Simulation summary

pristine Al(111), ordered monolayer of the alkyne C10H18 (R-C≡CH → RCC* + ½ H2, R = octyl), 3.63 molecules per nm², 1 per cell
functional: optB88-vdW on rev-vdW-DF2 geometries
remark: not checked against measurements; noisy by about 0.05 eV
work function of the surface without the monolayer: 4.22 eV